First-principles data

| Compound | Space group | Case | Theory | Remark | Result |
|---|---|---|---|---|---|
| In1 Pd1 Ti1 Zr1(110) slab | #99 | slab thickness = 12.8 Å | r2SCAN | - | mean density of states in a window of roughly ±0.2 eV centred on EF 0.911 states/eV per atom |
| N6 Nb1 Ti1 Zr4 | #156 | Va(N) (q = 0) (site 5 of 6), 48-atom supercell | BEEF-vdW | - | mean density of states in a window of roughly ±0.4 eV centred on EF 0.387 states/eV per atom |
| C1 N2 O3 Ti6 | #12 | - | PBEsol | - | lowest zone-centre optic mode frequency (negative when imaginary) 182.3 cm-1 |
| Ca1 Hf4 Zn5 | #123 | - | PET-MAD-S 1.6 (machine-learned potential) | - | ΔEf -0.21 eV atom⁻¹ |
| F6 Hg2 Tl1 W1 | #71 | - | HISS | - | mean density of states in a window of roughly ±0.2 eV centred on EF 0.557 states/eV per atom |
| Hf3 Te1 | #1 | Se(Te), substituted fraction x = 1/8 | WC | doubtful: it includes the strain energy of another functional's geometry | substitution energy -0.83 eV |
| orthorhombic perovskite CaCrO3(001) slab | - | slab thickness = 10.5 Å | vdW-DF-C09 | not the ground state | mean density of states in a window of roughly ±0.2 eV centred on EF 0.598 states/eV per atom; spin polarization around the Fermi energy 99.97 %; maximum local spin moment 2.083 μ_B |
| Co1 Cu3 Ti4 | #99 | Mo(Ti) (site 1 of 3), substituted fraction x = 1/16 | vdW-DF-cx | - | mean density of states in a window of roughly ±0.4 eV centred on EF 0.818 states/eV per atom |
| BaMg6Al2 | P4/mmm | Au substituting for Mg (14-fold site), 4.17% Au | HSEsol | - | mean density of states in a window of roughly ±0.4 eV centred on EF 0.354 states/eV per atom |
| Nb1 S6 Se2 W3 | #44 | As(Se), substituted fraction x = 1/4 | r2SCAN+D3(BJ) | - | substitution energy 1.71 eV |
| GeSiC2 | Ama2 | (100) surface, 13.2 Å film | HSE06 | - | workfunction 4.77 eV |
| Co1 Cu1 Ni2(110) slab | #123 | slab thickness = 5.2 Å | HSE12s | doubtful: the cells may be in different spin or electronic states, so their differences needn't come from the stated change | net magnetization 1.01 μB/atom |
| Ca1 Mo1 O6 Sc2 | #146 | Ca(Sc) (q = 0) (site 1 of 2), 40-atom supercell | PBEsol | - | net magnetic moment of the simulation cell (spin only) 7 μ_B; maximum local spin moment 1.031 μ_B |
| Ba4 O12 Ru1 Ta2 Zr1 | #166 | - | MACE-MPA-0 (machine-learned potential) | - | mean atomic volume 15.0 Å³ per atom |
| Hf3 S4 Se6 Ti2 | - | atomically thin sheet | TASK | - | E_vac − E_VBM 5.98 eV |
| InGa4AsSb4 | Imm2 | - | HISS+SOC | - | theoretical smallest direct gap 0.743 eV |